Compound & Symmetry & Case & Theory & Remark & Result \\
\hline
cubic strontium titanium trioxide & - & Rh at the Sr position (Rh_Sr) & HSE06 & a further charge may be stable & lowest value of q among the stable charge states -1 e \\
splitting of CH2C(C)CH2* into CH2CC* and CH2* on the NiAl(100) surface with aluminum as the outermost layer & - & - & RPBE//rev-vdW-DF2 & - & barrier height from the adsorbed reactant to the transition state 1.83 eV \\
Ga on Al's site near the interface of Al2O3 on Al0.25Ga0.75N(0001) & - & 4.8 Å into the amorphous Al2O3 from interface 2, the N face, (000-1), of Al0.25Ga0.75N against Al2O3, at a site bonded to 5 O, Fermi level at the VBM of Al0.25Ga0.75N, against α-Ga and fcc Al & r2SCAN & one site in one model; not checked against measurements & formation energy of the defect with charge q = 0 3.21 eV \\
stepped Pt(100) surface with a single Ru adatom at a close-packed step & - & - & transition-state theory on PBEsol with r2SCAN+rVV10's prefactor & the same calculation in r2SCAN+rVV10 missed its lab check on barriers & terrace diffusion hop rate per path at 25 °C 2.6e-10 s⁻¹; terrace diffusion hop rate per path at 100 °C 7.1e-06 s⁻¹; terrace diffusion hop rate per path at 250 °C 0.82 s⁻¹; terrace diffusion hop rate per path at 400 °C 520 s⁻¹ \\
HfSiO4 & I41/amd & P on Si's site next to interstitial H, charge 0, atom: O with 1 P at 1.63 Å and 2 Hf at 2.12 to 2.17 Å, 1.6 Å from the defect & r2SCAN ΔSCF & such values missed their lab check & O 1s core-level binding energy shift from the defect-free crystal 0.13 eV; initial-state component of the oxygen 1s XPS chemical shift, referenced to the defect-free host 0.36 eV; screening contribution to the O 1s binding-energy shift with respect to the pristine crystal -0.23 eV \\
nitrided SiO2/4H-SiC(11-20) & - & C atom (bonded to 1 H at 1.11 Å and 3 Si at 1.94 to 1.98 Å; bonded to the added H; 3.8 Å into the 4H-SiC from the interface) at interstitial H (charge +1; 4.8 Å into the 4H-SiC from the interface) in a stack & r2SCAN ΔSCF on HSE06 geometries & atoms' shifts narrowly missed their lab check; one small model of the interface & ΔEB(C 1s) relative to the mean EB inside the 4H-SiC without the defect 1.64 eV \\
elemental silicon & - & substitutional Al adjacent to substitutional Ga (Al_Si–Ga_Si), total magnetization (μB): 1 for q = -1, 0 for q = -2 & HSE06 & the pair isn't bound at some charges; from an extrapolated curve; such barriers missed their lab check, and real ones can be far lower & classical hole-capture energy barrier from the crossing of the configuration-coordinate curves, initial charge -2 1.52 eV \\
oxygen vacancy near the a-ZrO2/a-Al2O3 interface & - & d = 3.2 Å into a-ZrO2 from interface 1, 3 Zr nearest neighbors, EF − EV(a-ZrO2) = 0, O2-molecule chemical potential & r2SCAN & one site in one model; a lower structure may be missing; not checked against measurements & formation energy of the defect with charge q = +2 -1.35 eV \\
amorphous In-Ga-Zn-O (In:Ga:Zn = 10:1:1) & - & In atom (bonded to 5 O; 3.20 Å from the defect) at an O vacancy with one H 2.5 Å away (charge -1; as H on metal; the missing O was bonded to 2 In and 1 Ga; the metals nearest to the vacant site are In at 1.4 Å, Ga at 1.6 Å, In at 2.2 Å, In at 3.2 Å and In at 3.5 Å) & r2SCAN & not checked against measurements; a learned potential made the glass; metals trap two of the electrons, and in HSE06 such forms are almost never as stable as charge +1; without the cell's charged background, about 0.2 eV higher per unit of positive charge; with the core hole its sign may differ & initial-state In 1s binding energy relative to the average for indium in the defect-free film 0.18 eV; In 1s binding energy shift in the initial-state approximation, relative to the same atom without the defect -0.06 eV \\
extra H₂O molecule, whole or dissociated into two OH groups, in amorphous Ga-Zn oxide (Ga:Zn = 1:2) & - & at a site beside a void where it rests at charge 0 as two hydroxyls, with O bonded to Ga at 1.86 Å, Ga at 1.88 Å, and O bonded to Zn at 2.01 Å, Zn at 2.06 Å, Zn at 2.07 Å, Fermi level at the conduction band minimum, against water vapour & r2SCAN & a learned potential made the glass; not checked against measurements, and a related check on crystals missed; without dispersion; one site in one model; includes a lasting rearrangement of the glass & formation energy at charge 0 -1.31 eV \\
clean InP (001) 2×4 mixed-dimer structure & - & reaction SbH3(g) → SbH2* + H* (dissociative adsorption; SbH2 goes to the In atom and H to the P atom) at the two atoms of one dimer (bare In and bare P), lateral cell size 2.77 nm² & r2SCAN+rVV10 & - & out-of-plane dipole moment change per cell from the starting surface to the transition state (outward positive) -0.24 e Å; change in the supercell's outward dipole moment upon forming the adsorbed products from the surface before the step -0.20 e Å \\
bare Cu(110) & - & one impact of a neutral 25 eV Ar atom, incident along the normal, on a line that passes 1.25 Å from Cu at the top and 1.01 Å from Cu 1.1 Å below the top, slab at 0 K, at the moment of the greatest force on the projectile & r2SCAN molecular dynamics & one trajectory, not a mean & force on the incident particle 32.0 eV/Å; distance from the impinging particle to its closest copper neighbor 1.55 Å; depth of the projectile relative to the highest host atom (positive below, negative above) -0.09 Å; E_kin of the projectile 4.53 eV \\